compound	symmetry	case	theory	remark	result
single Cu adatom on Ta(110) with 0.25 ML Bi substituted into the top layer	-	-	PBEsol	not checked against measurements; the adatom is metastable, as it's lower once it enters or rearranges the surface; probably depends on the cell's size; the added element's arrangement is assumed	hopping diffusion barrier E<sub>hop</sub> along the lowest-barrier direction 0.827 eV
alpha-quartz O<sub>2</sub>Si	-	Cu-C pair (Cu<sub>i</sub>–C<sub>O</sub>), global-minimum configuration found for each charge state	HSEsol	the spin is unsure; not checked against measurements	V<sub>rel</sub> (q = +1, E<sub>F</sub> = VBM) 17.9 Å³; ΔV<sub>rel</sub> (q = +1, E<sub>F</sub> = E<sub>C</sub>) 34.5 Å³
zb-GaN (F-43m) (110) free-standing film of 10 cation layers	-	indices based on a 4.5 × 4.5 × 4.5 Å unit cell, 2×2 supercell, coverage of 6 H<sub>2</sub>O per 57 Å² on each side	PBEsol on r2SCAN+rVV10 geometries	not checked against measurements; some molecules are loosely bound and turn easily; sensitive to the arrangement of H	abs. face-to-face vacuum-level offset 0.01 eV
Ru(CH2CHCHCH2)(PhEt) adsorbed on Ru(10-15) precovered with 5.9 O per nm²	-	1.69 nm² cell, PhEt: ethylbenzene	rev-vdW-DF2	the layer rearranges into a higher form than its reference, and a lower one may exist; the search may have missed a lower arrangement of the layer	shortest bond from adsorbate Ru to surface Ru 2.64 angstrom; shortest adsorbate-to-substrate C–Ru bond distance 2.16 angstrom; longest intra-adsorbate C-C bond length 1.54 angstrom; longest Ru-C bond length in the adsorbate 2.31 angstrom
α-Al<sub>2</sub>O<sub>3</sub>(0001) (initially bare) after replacement of 2.9 O/nm² with 2 Cl per O	-	1.37 nm² supercell	HSE06//r2SCAN+rVV10	a rebuilt layer, which a real surface needn't reach	HOMO level of the slab's upper half relative to vacuum -8.42 eV; LUMO level of the upper half of the slab relative to vacuum -2.60 eV
one Mn adatom at the A step of Mg(0001), the step with a square microfacet	-	-	RPBE	the adatom is metastable, as it's lower once it enters or rearranges the surface	step attachment energy at the ascending step edge, relative to the terrace (negative if bound to the step) -0.777 eV
dissociation of TaF<sub>5</sub>* into TaF<sub>4</sub>* and F* on the Si-terminated TaSi<sub>2</sub>(10-12) surface precovered with 11.8 Si atoms/nm²	-	supercell area of 1.53 nm²	r2SCAN+rVV10//rev-vdW-DF2	the same calculation in rev-vdW-DF2 missed its lab check on clean surfaces' barriers	energy barrier for the surface reaction from the adsorbed initial state 0.05 eV; TS energy vs. gas-phase reactant -0.90 eV; ΔΔE_TS (covered − clean, each vs. gas phase) -0.40 eV
amorphous indium gallium zinc oxide with an atomic ratio of In:Ga:Zn = 1:1:4	-	O atom (neighbours Zn at 1.90 Å (which has 4 O), Zn at 1.95 Å (4 O), Zn at 1.97 Å (4 O), Zn at 2.10 Å (4 O); 3.32 Å from the defect) at an O vacancy with one H 2.2 Å away (charge 0; as H on metal; the missing O was bonded to 4 Zn; the metals nearest to the vacant site are Zn at 1.5 Å, Zn at 2.3 Å, Zn at 2.9 Å, Zn at 3.1 Å and Zn at 3.2 Å)	HSE06 on r2SCAN geometries	a learned potential made the glass; it may ionize in a larger cell; this form is never the stable one in HSE06	s-channel spin population in the atom's projector augmented-wave sphere 0.006 electrons; p spin population ρ<sub>p</sub> inside the atom's PAW sphere 0.029 electrons
amorphous ternary oxide containing indium and zinc in a mole ratio of 1 to 2	-	Zn atom (bonded to 4 O at 1.90 to 2.08 Å), pristine structure from quench run 7	r2SCAN	such values missed their lab check; a learned potential made the glass	QCC C_Q for Zn-67 38.7 MHz; EFG tensor asymmetry 0.13
twofold-coordinated N with a dangling bond (bonded to two Si) near the Si<sub>3</sub>N<sub>4</sub>/Si(001) interface	-	1.6 Å into the amorphous Si3N4 from interface 1, total charge 0, reaction: N-H → bare N + H in a nearby bond	HISS + transition-state theory with a kT/h prefactor	one path at one site in one model; the bonds that change differ from those named; not checked against measurements	log10 of the ZPE-corrected forward rate constant in s⁻¹ at 125 °C -17.6; log10 of the ZPE-corrected forward rate constant in s⁻¹ at 400 °C -4.9
interstitial H in amorphous In-Mg oxide (In:Mg = 5:1)	-	-	DD-PBE0	a learned potential made the glass; not checked against measurements	inter-sample SD of the (+1/-1) defect transition level from each charge state's minimum-energy site (non-hydride configurations excluded at q = -1) 0.10 eV
HCl-exposed β-Si<sub>3</sub>N<sub>4</sub>(0001) with 6.0 OH/nm² and 6.0 NH/nm², after 1.3 HCl/nm² had adsorbed	-	1.50 nm² supercell	r2SCAN+rVV10	a rebuilt layer, which a real surface needn't reach; the starting surface has a lower form	mean QTAIM (Bader) atomic charge of added H bonded to 1 N 0.41 e; mean bonded H-N interatomic distance, added H attached to 1 N 1.016 angstrom
oxidation of the Ge-Ge bond in the GeH(OH)<sub>2</sub>-GeH<sub>3</sub> cluster (a model for germanium) by H<sub>2</sub>O<sub>2</sub> in the presence of HF in aqueous medium	-	stepwise oxidation mechanism, with 3 additional explicit waters, etchant as a preformed complex at 1 M	ωB97M-V/SMD//B3LYP-D4	this method missed its lab check; ωB97M-V's barriers for Ge and SiGe are far above those from measured etch rates	gas-phase electronic component of the free-energy barrier at 25 °C 21.6 kJ mol⁻¹; implicit-solvent correction to the activation free energy at 25 °C 40.1 kJ mol⁻¹; zero-point correction to the Gibbs free energy barrier at 25 °C 2.9 kJ mol⁻¹; thermal enthalpy component of the free energy barrier at 25 °C 2.4 kJ mol⁻¹; -TΔS term in the Gibbs free energy barrier at 25 °C 49.1 kJ mol⁻¹
bare NiAl(110) surface	-	ordered monolayer of the sulfonic acid C8H18O3S (R-SO3H → RSO3* + ½ H2, R = octyl), 4.33 molecules per square nanometre, with 1 in the computational cell	rev-vdW-DF2	this kind of calculation missed its lab check; such changes were mostly too negative	ΔΦ -1.43 eV
amorphous indium gallium zinc oxide with an atomic ratio of In:Ga:Zn = 4:1:1	-	In atom (bonded to 5 O; to 6 O without the defect; 2.52 Å from the defect) at an O vacancy (charge 0; the missing O was bonded to 3 In; nearest metals In at 1.7 Å, In at 2.1 Å, In at 2.5 Å, In at 3.1 Å and In at 3.1 Å)	HSE06 on r2SCAN geometries	such values missed their lab check, which had only other elements; a learned potential made the glass; it may ionize in a larger cell	C_Q (e²qQ/h) of ¹¹⁵In 108 MHz
a bilayer of MoSSe (Se-Mo-S from the bottom) on MoSSe (S-Mo-Se from the bottom) sliding from AbA BcB to AbA CaC stacking	-	under a vertical pressure of 1 GPa, sites lettered from the bottom, anions in capitals	LDA	the same calculation in r2SCAN+rVV10 missed its lab check	domain wall (DW) width (shear type, Frenkel-Kontorova estimate) 3.13 nm
(111) face of bare aluminum	-	ordered monolayer of the sulfonic acid C10H5F17O3S (R-SO3H → RSO3* + ½ H2, R = 1H,1H,2H,2H-perfluorodecyl), 2.42 molecules per square nanometre, with 1 in the computational cell	optB88-vdW on rev-vdW-DF2 geometries	this kind of calculation missed its lab check; such changes were mostly too negative; noisy by about 0.05 eV; a thicker slab binds a little more weakly	ΔΦ 0.14 eV
reaction IrCp(CO)* → Ir(CO)* + (Cp)* on Ir(100)	-	-	rev-vdW-DF2	-	Ir-C bond length in the transition state (breaking bond) 2.90 angstrom; ν<sub>imag</sub> of the transition state (magnitude, slab frozen) 114 cm^-1; net QTAIM charge on the adsorbate in the transition state -0.17 e; zero-point energy correction to the forward activation energy -0.04 eV
gaseous Ir(acac)	-	name: (acetylacetonato)iridium	binary-encounter-Bethe (BEB) theory on G0W0 levels//ωB97X-D3(BJ)	not checked against measurements	electron-impact TICS at 50 eV 24.5 Å²; electron-impact TICS at 70 eV 25.6 Å²; electron-impact TICS at 100 eV 24.8 Å²; electron-impact TICS at 200 eV 19.8 Å²; electron-impact TICS at 500 eV 11.7 Å²; electron-impact TICS at 1000 eV 7.13 Å²
baddeleyite-type HfO<sub>2</sub>	-	Sr-Si pair (SrHf–SiHf), charge -1, spin 1/2, about C1 symmetry, nucleus: Sr with 7 O at 2.27 to 2.61 Å, part of the defect, 4.41 Å from the atom with the most spin	DD-PBE0 on HSE06 geometries	this charge is never the stable one	Voronoi atomic spin population ρ 0.005 electrons
amorphous ternary oxide containing indium and gallium in a mole ratio of 1 to 1	-	O atom (bonded to 2 In and 1 Ga; 3.66 Å from the defect) at an O vacancy (charge +2; the missing O was bonded to 1 In and 3 Ga; nearest metals Ga at 2.2 Å, Ga at 2.3 Å, Ga at 2.3 Å, In at 2.7 Å and Ga at 3.0 Å)	r2SCAN	such values missed their lab check; a learned potential made the glass	¹⁷O C_Q 5.09 MHz; EFG tensor asymmetry 0.53
beta-Ga<sub>2</sub>O<sub>3</sub>	-	W-on-Ga substitution (WGa), charge +1, spin 1, on the Ga site with 6 O at a mean 2.00 Å, about C1 symmetry, nucleus: Ga with 4 O at 1.83 to 1.85 Å, 3.38 Å from the atom with the most spin	HSE06	the isotropic part lacks core polarization	A<sub>iso</sub>(⁶⁹Ga) 36.4 MHz; Ga-69 dipolar hyperfine constant A<sub>dip</sub> (A∥ = A<sub>iso</sub> + 2A_dip) 1.42 MHz
a-InGaZnO<sub>4</sub> surface at a coverage of 6.9 OH/nm²	-	band of the O-H stretch of OH bonded to Ga and In (one mode per cell) at the reacting site before the step O-H* + WF6 → O-WF5* + HF, 1.2 nm² surface cell	PBEsol	not checked against measurements; one small patch, and a learned potential made the glass; rough, from few k-points	IR band intensity per simulation cell (sum over both field directions parallel to the surface) 37 km/mol
bare Mo(110)	-	F atom (bonded to Ti) of intact adsorbed TiF4, coverage 0.89 per nm²	RPBE ΔSCF on r2SCAN+rVV10 geometries	not checked against measurements	ΔBE(F 1s) vs. F bonded to Ti in TiF<sub>4</sub>(g) (adsorbate-free surface work function Φ added) -4.12 eV
amorphous ternary oxide containing indium and gallium in a mole ratio of 1 to 5	-	O atom (bonded to 3 Ga; 3.46 Å from the defect) at an O vacancy (charge +2; the missing O was bonded to 3 Ga; nearest metals Ga at 1.9 Å, Ga at 2.2 Å, Ga at 2.8 Å, Ga at 3.0 Å and Ga at 3.3 Å)	LAK on r2SCAN geometries	such values missed their lab check; a learned potential made the glass; includes a lasting rearrangement of the glass	¹⁷O C_Q 5.55 MHz
the reaction HfHNF* → HfNF* + H* on Hf/N-terminated HfN(100)	-	-	r2SCAN+rVV10//rev-vdW-DF2	this method puts whole depositions too far uphill	reaction energy at infinite separation of the adsorbed species 0.48 eV
monoclinic O<sub>2</sub>Zr	P2<sub>1</sub>/c	Ta-Cl pair (TaZr–ClO), charge 0, spin 1, on the O site with 3 Zr at a mean 2.09 Å, about C1 symmetry, nucleus: O with 1 Ta at 2.10 Å and 3 Zr at 2.14 to 2.27 Å, 2.1 Å from the atom with the most spin	r2SCAN on HSE06 geometries	-	¹⁷O NQCC -1.11 MHz; Voronoi atomic spin population ρ 0.089 electrons
HNEtMe adsorbed on Si(111), with one H on each top Si atom	-	molecularly adsorbed at 0.87 per nm²	r2SCAN+rVV10	-	shortest adsorbate-surface N(ads)···H(surf) contact (non-bonded) 2.63 angstrom; maximum change in C–H bond length upon adsorption 0.012 angstrom
a regular Si-O bond near the interface of amorphous HfO2 on amorphous SiO2 (model 2)	-	0.7 Å into the amorphous SiO2 from interface 1, total charge 0, reaction: Si-O + H2 → Si-H + H-O	HISS	one path at one site in one model; not checked against measurements	forward energy barrier 2.79 eV; activation energy for the reverse reaction, E<sub>a</sub>,r 0.74 eV; reaction energy, ΔE 2.05 eV
a 6-atom Pt cluster on bare RuO2(110)	-	unreacted with the surface	PBEsol	the same calculation in r2SCAN+rVV10 missed its lab check; the slab's magnetism may be an artefact	heaped or upright form energy, taken relative to the flat-lying form 0.08 eV
amorphous indium gallium zinc oxide with an atomic ratio of In:Ga:Zn = 1:3:6	-	O atom (bonded to 2 Ga and 1 Zn; 1.89 Å from the defect) at interstitial H (charge -1; as a hydroxyl; nearest metals Zn at 2.4 Å, Ga at 2.4 Å, Ga at 2.6 Å, Ga at 2.8 Å and Zn at 3.1 Å)	r2SCAN	such values missed their lab check; a learned potential made the glass; metals trap two of the electrons, and in HSE06 such forms are almost never as stable as charge +1; the sign means little, as η is near 1	¹⁷O C_Q -3.94 MHz; EFG tensor asymmetry 0.93
gaseous BH2	-	name: boron dihydride	binary-encounter-Bethe (BEB) theory on Hartree-Fock orbitals with an ωB97M-V threshold	this method missed its lab check	peak total electron-impact ionisation cross-section 3.08 Å²